First-principles data

Q: What does PBEsol ΔSCF on r²SCAN+rVV10 geometries give for a surface Si atom (bonded to 3 Si, and to C of the adsorbate; 2.0 Å below the adsorbate-free surface's top heavy atom) beside reacted GaMe3 (split into C2H6BrGa (with Br from the slab, with no bond to the surface) and CH3 (on Si)) on Si(100)-(2×1) with two Br atoms per dimer, one at each end (coverage 0.85 per nm²) (remark: its lab check passed, but had no case like this; other products may be lower)?
A: The Si 2p3/2 binding energy (referenced to the vacuum level of the adsorbate-free surface, calibrated to one measured line) is 104.90 eV and the ΔE$_B$(Si 2p3/2) relative to the substrate line is 0.14 eV.